{"formula": "a free-standing (011) film of 7 cation layers cut from antipolar orthorhombic (Pbca) ZrO2", "case": "indexed on a 10.1 × 5.3 × 5.1 Å cell, bare", "xc": "r2SCAN+rVV10", "remark": "not checked against measurements", "effective coordination number in cation layer 1 from the surface, averaged over both faces": 4.7, "effective coordination number in cation layer 2 from the surface, averaged over both faces": 6.2, "effective coordination number in cation layer 3 from the surface, averaged over both faces": 6.8, "effective coordination number in cation layer 4 from the surface, averaged over both faces": 6.8}
{"formula": "polar o-phase (Pca21) Hf0.5Zr0.5O2 (110) film with 3 layers of metal ions and vacuum on both sides", "case": "clean slab, c as the polar axis, Hf layers alternating with Zr layers", "xc": "r2SCAN+rVV10", "remark": "not checked against measurements; it may have no barrier to the lower form; only metastable", "effective coordination number in cation layer 1, counted from the surface with the higher vacuum level": 4.5, "effective coordination number in cation layer 2, counted from the surface with the higher vacuum level": 6.7, "effective coordination number in cation layer 3, counted from the surface with the higher vacuum level": 5.3}
{"formula": "polar o-phase (Pca21) HfO2 (010) film with 6 layers of metal ions and vacuum on both sides", "case": "polarization along c, chlorine substituted for oxygen 2:1 on both surfaces, 1 O replaced per surface per 26 Å² cell", "xc": "r2SCAN+rVV10", "remark": "not checked against measurements", "effective coordination number in cation layer 1 from the surface, averaged over both faces": 6.3, "effective coordination number in cation layer 2 from the surface, averaged over both faces": 6.8, "effective coordination number in cation layer 3 from the surface, averaged over both faces": 6.8}
{"formula": "free-standing (100) film of 5 cation layers cut from body-centred tetragonal (P42/mnm) AlN", "case": "Miller indices referred to a 5.3 × 5.3 × 3.1 Å cell, clean surface", "xc": "r2SCAN+rVV10", "remark": "not checked against measurements", "effective coordination number in cation layer 1 from the surface, averaged over both faces": 3.4, "effective coordination number in cation layer 2 from the surface, averaged over both faces": 3.9, "effective coordination number in cation layer 3 from the surface, averaged over both faces": 4.0}
{"formula": "unsupported (101) slab of rutile TiO2 (space group P42/mnm) containing 2 cation layers", "case": "before adsorption", "xc": "r2SCAN+rVV10", "remark": "not checked against measurements", "effective coordination number in cation layer 1 from the surface, averaged over both faces": 4.2}
{"formula": "unsupported (001) slab of rutile GeO2 (space group P42/mnm) containing 9 cation layers", "case": "before adsorption", "xc": "r2SCAN+rVV10", "remark": "not checked against measurements", "effective coordination number in cation layer 1 from the surface, averaged over both faces": 4.0, "effective coordination number in cation layer 2 from the surface, averaged over both faces": 5.8, "effective coordination number in cation layer 3 from the surface, averaged over both faces": 5.9, "effective coordination number in cation layer 4 from the surface, averaged over both faces": 6.0, "effective coordination number in cation layer 5 from the surface, averaged over both faces": 6.0}
{"formula": "freestanding (10-10)-oriented film of wurtzite ZnO (P63mc, 6 cation layers thick)", "case": "2×1 cell, with 2 × (O replaced by 2 F) on each face per 34 Å² cell", "xc": "r2SCAN+rVV10", "remark": "not checked against measurements", "effective coordination number in cation layer 1 from the surface, averaged over both faces": 4.0, "effective coordination number in cation layer 2 from the surface, averaged over both faces": 4.0, "effective coordination number in cation layer 3 from the surface, averaged over both faces": 4.0}
{"formula": "unsupported (100) slab of rutile SnO2 (space group P42/mnm) containing 6 cation layers", "case": "under +2% biaxial strain, clean surfaces", "xc": "r2SCAN+rVV10", "remark": "not checked against measurements", "effective coordination number in cation layer 1 from the surface, averaged over both faces": 4.8, "effective coordination number in cation layer 2 from the surface, averaged over both faces": 6.0, "effective coordination number in cation layer 3 from the surface, averaged over both faces": 6.0}
{"formula": "unsupported monoclinic θ-Al2O3(100) film (C2/m, 6 cation layers)", "case": "2×1 slab supercell, top and bottom each binding 1 NH3 per 33 Å² cell, (hkl) in the 11.8 × 2.9 × 5.6 Å setting", "xc": "r2SCAN+rVV10", "remark": "not checked against measurements", "effective coordination number in cation layer 1 from the surface, averaged over both faces": 4.7, "effective coordination number in cation layer 2 from the surface, averaged over both faces": 4.9, "effective coordination number in cation layer 3 from the surface, averaged over both faces": 4.9}